Calculated properties

Task: estimate the DFT-PBEsol result for Cd4Be2S3Se3 [P3m1].
Answer: electron effective mass 0.14 m_e

Q: What does r2SCAN+D3(BJ) give for H [Cmmm] (+0.75% shear strain between [010] and [100]) (remark: doubtful)?
A: The electron effective mass is 0.78 m_e.

Q: What does DFT-PBEsol give for tetragonal BaSrZr2O6 [P4/mmm, #123]?
A: The electron effective mass is 0.48 m_e.

Task: estimate the SCAN result for triclinic Hf3Ge3Si6N16 [P1, #1].
Answer: electron effective mass 0.48 m_e

Q: What does DFT-r2SCAN give for PbAl2ZrO6 [P4/mmm] (on the lattice of BaAl2ZrO6)?
A: The electron effective mass is 0.75 m_e.

Q: What does AM05 give for tetragonal AlNbO4 [P-4m2, #115] (remark: doubtful)?
A: The electron effective mass is 0.69 m_e.

Q: What does DFT-r2SCAN give for rock-salt LiBr (under 1 GPa)?
A: The electron effective mass is 0.37 m_e.

Task: estimate the DFT-PBEsol result for rhombohedral Sn2Zn3O5 [R3m, #160] (remark: doubtful: the gap is so narrow that the bands may be inverted).
Answer: electron effective mass 0.58 m_e

Task: estimate the DFT (LDA) result for HfSiC2 [R3m] (remark: doubtful).
Answer: electron effective mass 0.45 m_e

Q: What does DFT-r2SCAN give for tetragonal K2PbSnF6 [P4/mmm, #123] (remark: doubtful)?
A: The electron effective mass is 0.73 m_e.

Q: What does GFN1-xTB (tight binding) give for monoclinic GeSi2N4 [P2_1/m, #11] (-0.5% isotropic strain within the (010) plane)?
A: The electron effective mass is 1.00 m_e.

Task: estimate the DFT-PBEsol result for Mg4ZrSnSi2N8 [P1].
Answer: electron effective mass 0.35 m_e

Task: estimate the DFT-r2SCAN result for marcasite-type RuAs2 [Pnnm] (+1% biaxial strain in the (001) plane).
Answer: electron effective mass 0.74 m_e

Task: estimate the TPSS result for BaCaTi2O6 [Amm2] (remark: doubtful).
Answer: electron effective mass 0.76 m_e

Q: What does PBE+D3(BJ) give for monoclinic Sn2SSe3 [C2/m, #12] (+2% biaxial strain parallel to (100), zero out-of-plane strain) (remark: doubtful)?
A: The electron effective mass is 0.32 m_e.

Task: estimate the DFT-r2SCAN result for orthorhombic Hf3SnO8 [C222, #21] (keeping the Hf3TiO8 lattice).
Answer: electron effective mass 0.77 m_e

Q: What does GLLB-SC give for monoclinic MgCdCl4 [P2/m, #10]?
A: The electron effective mass is 0.50 m_e.

Task: estimate the DFT-PBE result for orthorhombic WMoSe3Te [Imm2, #44] (remark: doubtful).
Answer: electron effective mass 0.49 m_e

Q: What does PBEsol+D3(BJ)-ATM give for hexagonal Ca2H3AsO6 [P-62m, #189]?
A: The electron effective mass is 0.48 m_e.

Q: What does GLLB-SC give for orthorhombic SiSe2 (+3% biaxial strain parallel to (100), zero out-of-plane strain)?
A: The electron effective mass is 0.80 m_e.

Q: What does GFN1-xTB (tight binding) give for a free-standing 2D crystal of W2S3Se (+1% in-plane biaxial strain)?
A: The electron effective mass is 0.39 m_e.

Q: What does optB88-vdW give for AsTaF8 [Cmmm] (at 2 GPa) (remark: doubtful: the result may have an error that comes from the set-up or the analysis)?
A: The electron effective mass is 1.27 m_e.

Q: What does optB88-vdW give for trigonal Al5InAs6 [P31m, #157]?
A: The electron effective mass is 0.12 m_e.

Q: What does DFT-PBEsol give for orthorhombic Sc3TaO7 [C222_1, #20]?
A: The electron effective mass is 1.58 m_e.